Computed values

With r2SCAN on r2SCAN+rVV10 geometries, we obtain for one Kr atom in SiO2 glass of ordinary density modelled by the bond-switching method (most favorable site in one cell, center to nearest glass atom 2.85 Å before insertion, shortest contact after insertion 3.00 Å for Kr–O) (remark: not checked against measurements; the glass is a bond-switching model) an E_sol (vs. free gas, < 0 if bound) of 0.14 eV. With LDA on r2SCAN+rVV10 geometries, we obtain for the 180° domain wall on (010) in polar orthorhombic (Pca21) Hf0.5Zr0.5O2 (with the tetragonal pattern kept and the polar layers shifted by half a cell, cations ordered in planes that alternate along c, at -1% biaxial strain across the polar axis) (remark: not checked against measurements) a domain wall formation energy (DWE) of 350.7 mJ/m² and an energy barrier for collective wall migration by one step (O remains in its cation tetrahedron) of 72.5 mJ/m². With ωB97M-V/SMD//B3LYP-D4, we obtain for the first intermediate in the aqueous cleavage of the Si-O bond of Si(OH)3-OGa(OH)2(H2O) (a cluster model of a silicate of Ga) by water (3 further explicit waters, in pure water, associative path; at this point: adduct) a Wiberg bond index of the Si–O bond to the leaving group of 0.52, a central Si atomic charge (IAO) of 1.89 e and an IAO partial charge of the leaving oxygen atom of -0.84 e. Calculations on the gas-phase reaction Ru(chd)(CO)2 + SiF(OH)(OSiH3)2 → RuH(OSiF(OSiH3)2)(chd)(CO)2 (second reactant: a molecular model of a silanol beside a fluoride; surface modeled: silica; chd: 1,3-cyclohexadiene) with PBE0-D3(BJ)//ωB97X-D3(BJ) (remark: not checked against measurements; part of the path wasn't followed, so the barrier may be higher) yield an activation enthalpy ΔH‡ at 298 K for the singlet pathway from isolated reactants of 64.5 kJ mol⁻¹. With DFT-LDA, we obtain for the antipolar Pbca phase of Hf0.5Zr0.5O2 with Y and Ta substituted on 3.12% and 3.12% of the cation sites, respectively (0 GPa, Hf15Zr15YTaO64 quasirandom supercell, single configuration) (remark: not checked against measurements) an energy above the polar orthorhombic phase (Pca2_1) of -16.3 meV per formula unit. Calculations on an O atom (bonded to 3 Ga; 2.99 Å from the defect) at an O vacancy (charge +2; the missing O was bonded to 3 Ga; nearest metals Ga at 2.1 Å, Ga at 2.1 Å, Ga at 2.3 Å, Ga at 2.7 Å and Ga at 3.1 Å) in a-Ga2O3 with LAK on r2SCAN geometries (remark: such values missed their lab check; a learned potential made the glass) yield an oxygen-17 quadrupolar coupling C_Q of 3.94 MHz. Calculations on an Al substitutional on Zr in monoclinic ZrO2 (total magnetic moment 2 μB for q = +1 and 1 μB for q = 0) with DD-r2SCAN (remark: the same atoms are lower as another defect) yield a configuration coordinate displacement ΔQ for the +1/0 transition of 2.40 amu^½ Å and a maximum atomic displacement between charge states +1 and 0 of 0.13 angstrom. Calculations on Mo(CO)6 adsorbed on H/Si0.5Ge0.5(100)-(2×1) (two H per dimer, one on each atom) (lateral cell area: 1.22 nm²) with transition-state theory on ωB97M-V//r2SCAN+rVV10 (remark: not checked against measurements; one random arrangement of the alloy) yield a log10 of the rate coefficient for molecular desorption in s⁻¹ at 150 °C of 11.7 and a log10 of the rate coefficient for molecular desorption in s⁻¹ at 250 °C of 12.7. With r2SCAN+rVV10, we obtain for tetragonal (P42/nmc) HfO2 with Al on 3.12% of the cation sites and V on 3.12% of the cation sites (stress-free, one quasi-random Hf30AlVO64 cell) (remark: not checked against measurements; the tetragonal cell is distorted, and is tetragonal only on average) a min(apc, bpc, cpc) of 5.042 angstrom, an intermediate-length cell edge in the pseudocubic setting of 5.043 angstrom and a longest pseudocubic axis of 5.180 angstrom. With r2SCAN meta-GGA, we obtain for an O atom (of a hydroxyl; neighbours Ga at 1.91 Å (which has 3 O), In at 2.31 Å (6 O), In at 2.44 Å (5 O); H at 1.016 Å; 1.02 Å from the defect) at interstitial H (charge -1; as a hydroxyl; nearest metals Ga at 2.3 Å, Ga at 2.6 Å, In at 2.9 Å, Ga at 2.9 Å and Zn at 3.0 Å) in melt-quenched amorphous InGaZnO4 (quench rate 270 K/ps) (remark: not checked against measurements; a learned potential made the glass; metals trap two of the electrons, and in HSE06 such forms are almost never as stable as charge +1; includes a lasting rearrangement of the glass; without the cell's charged background, about 0.2 eV higher per unit of positive charge; with the core hole its sign may differ) an initial-state ΔBE(O 1s) vs. the O mean in the defect-free film of 0.58 eV and an initial-state O 1s core-level binding energy shift relative to the same atom in the defect-free structure of 0.19 eV. Calculations on the etch step COF2(g) → COF (on 1 Al and 1 N) + F (on 1 Al) (COF2 breaking its C-F bond) on bare AlN(10-10) (0.93 nm² cell) with HSE06-D3(BJ)//r2SCAN+rVV10 (remark: not checked against measurements) yield a ΔE_rxn from isolated reactants to product of -5.04 eV. With HSE06 hybrid DFT, we obtain for a regular O atom near the interface of amorphous SiO2 on amorphous InGaZnO4 (4.2 Å into the amorphous InGaZnO4 from interface 1, total charge +1, reaction: O-H → H on another O, sought towards the channel's middle) (remark: one path at one site in one model; the reactants have a lower arrangement; not checked against measurements) an Ea,fwd of 0.34 eV and a reaction energy of -0.01 eV. With ωB97M-V//ωB97X-D3(BJ), we obtain for gaseous RhOI (name: iodooxorhodium) (remark: not checked against measurements; a ground state's spin is unsure) an IE_ad of 9.14 eV. With HSE06-D3(BJ)//r2SCAN+rVV10, we obtain for the etch step (*Si)SiF3 + HCl(g) → *SiH + SiClF3(g) (HCl breaking the last Si-Si back bond; once the site has reacted with 2 F2) on fluorine-passivated Si(100)-2×1 surface with one fluorine atom on each dimer atom (periodic slab with a lateral area of 1.18 nm²) (remark: r2SCAN+rVV10 missed its lab check on barriers) an E(TS) − E(adsorbed reactants) of 1.82 eV, a ΔE‡ measured from the separated reactants of 1.68 eV and an effective barrier (largest energy rise from an earlier to a later state along the pathway, including desorption) of 1.82 eV. Calculations on vacancy-mediated migration of Ru in Cu in Fm-3m, #225 (substituting for Cu, as a complex with a vacant Cu site) with PBEsol on r2SCAN geometries (remark: not checked against measurements) yield a migration barrier in all three dimensions of 1.29 eV, an energy of the highest solute–vacancy exchange transition state above the lowest-energy solute–vacancy pair of 1.29 eV and a vacancy–solute binding energy, positive for attraction of 0.00 eV. Calculations on the etch step *Hf + *OH + HF(g) → *Hf-F + H2O(g) (HF turning OH into H2O) on hydroxylated monoclinic HfO2(-111) slab with surface densities of 2.3 terminal OH, 2.3 bridging OH and 2.3 H2O per nm² (lateral cell area of 1.31 nm²) with ωB97M-V//r2SCAN+rVV10 (remark: not checked against measurements; a better way to the gas may need less) yield an overall activation energy with desorption included, taken as the largest climb from any state to a later one of 1.12 eV. Calculations on a Mg vacancy defect in MgO in Fm-3m, #225 (charge 0, spin 1, about D4h symmetry, nucleus: Mg with 6 O at 2.04 to 2.14 Å, 2.14 Å from the atom with the most spin, mean of 8 alike) with DD-PBE0 on HSE06 geometries (remark: HSE06, which gave the structure, may spread the hole too far; the isotropic part lacks core polarization) yield a ²⁵Mg isotropic hyperfine coupling constant of 1.07 MHz and a magnesium-25 anisotropic HFCC b defined by A∥ = a_iso + 2b of -0.12 MHz. Calculations on the reaction Co(iPr-amd)* → Co* + iPr-amd* on Co/Si-terminated CoSi2(110) (iPr-amd: N,N'-diisopropylacetamidinate) with rev-vdW-DF2 (remark: this method puts whole depositions too far uphill) yield a reaction energy with each species adsorbed separately of -0.39 eV. Calculations on the reaction Hf(NO3)4 → HfN3O9* + NO3* (in which further bonds part too) on bare (100) face of TiN (cell footprint 1.16 nm², gas pressure set to 10 Pa) with transition-state theory on r2SCAN+rVV10 (remark: this method missed its lab check on sticking probabilities; a lower, reacted state exists; an upper limit; no saddle was found) yield a log10 of the reaction probability per surface collision at 250 °C of 0.0. Calculations on a free-standing (001) slab of polar orthorhombic (Pca21) HfO2 with 6 cation layers (polar axis c, 1×2 cell, with 2 × (OH⁻ added on the positive face and H⁺ added on the negative face), doped with 1 La for Hf and 1 interstitial H per 52 Å² cell, dopants in the middle layers) with one-shot HSE06 on r2SCAN+rVV10 orbitals and geometries (remark: not checked against measurements) yield a dopant formation energy with H2O and hexagonal La2O3 as sources and monoclinic HfO2 as sink of 0.09 eV per La. Calculations on the gas-phase abstraction Ru(C2H5)Cp(CO)2 + H → Ru(C2H4)Cp(CO)2 + H2 with transition-state theory with Eckart tunneling on r2SCAN-D4//ωB97X-D3(BJ) (remark: not checked against measurements) yield a log10(k∞/cm³ molecule⁻¹ s⁻¹) at 100 °C of -9.9, a log10(k∞/cm³ molecule⁻¹ s⁻¹) at 200 °C of -10.1, a log10(k∞/cm³ molecule⁻¹ s⁻¹) at 300 °C of -10.1 and a log10(k∞/cm³ molecule⁻¹ s⁻¹) at 400 °C of -10.2. Calculations on Al(acac)Cl* → Al(acac)* + Cl* on the Al/Ni-terminated NiAl(110) surface (acac: acetylacetonate) with optB88-vdW//rev-vdW-DF2 (remark: this method puts whole depositions too far uphill) yield a reaction energy with each species adsorbed separately of 0.74 eV. Calculations on the reaction Si-N + HF → Si-F + H-N of one molecule with one Si-N bond in silicon-rich hydrogenated amorphous silicon nitride (SiN:H) with 13% H (modelled as Si52N56H16) (at one 1.75 Å bond picked as typical, with the attacked Si bonded to 4 N, and the leaving N to 3 Si at angles of 118° and 127° to the bond, in the product) with r2SCAN+rVV10 (remark: the glass is a bond-switching model; the attacked bond doesn't fully break) yield a Si(attacked)–N(leaving) distance of 1.87 angstrom, a distance between the attacked Si and the F of the molecule of 1.70 angstrom, a distance between the attacking molecule's fluorine and the transferring hydrogen of 3.21 angstrom and a distance of the transferred hydrogen atom from the leaving nitrogen atom of 1.04 angstrom. Calculations on an O atom (in C5MoO5; bonded to C; O-C 1.15 Å; one of 2 alike) of reacted Mo(CO)6 (split into C5MoO5 (on Ir and O) and CO (on Ir)) on Ir(111), with a quarter layer of O in fcc hollows (2×2) (coverage 0.98 per nm²) with RPBE ΔSCF on r2SCAN+rVV10 geometries (remark: its lab check passed, but had no case like this; other products may be lower) yield an O 1s BE (vs. EF, one-point calibration to experiment) of 531.75 eV.